DFT results

Compound; Space group; Case; Functional; Remark; Result
GaAlBi2; R3m; (11-20) surface, 6.7 Å film; HISS; doubtful; calculated smallest direct gap 0.732 eV
Hf2Pd2Cu2InGa; P-4m2; neutral Hf-on-Cu antisite, 32-atom cell, from the pure elements; DFT (r2SCAN); -; defect formation energy 1.14 eV
HfZr2Fe7Co2; C2; -; PET-OMat-S (machine-learned potential); -; energy of formation -0.22 eV per atom
Al2Ga2N3P; R3m, rhombohedral; neutral antisite N on the P sublattice (NP), relative to the pure elements, supercell of 32 atoms; hybrid DFT (HSE06); doubtful: it includes the strain energy of another functional's geometry; defect formation energy -1.42 eV
In8CuAgNi2; P422, tetragonal; (110) slab, 9.3 Å slab; r2SCAN+rVV10; -; work function 4.62 eV
NiNb4; Fmmm, orthorhombic; (010) slab, 6.4 Å slab; MACE-MPA-0 (machine-learned potential); -; surface energy 2.02 J/m²
CoZrSi; Pnma, orthorhombic; -; r2SCAN+SOC; -; density of states within about 0.4 eV of the Fermi level 0.655 states/eV per atom
In2AgSc3; P4/mmm, tetragonal; (110) slab, 7.1 Å slab; PET-MAD-S 1.6 (machine-learned potential); -; surface energy 1.15 J/m²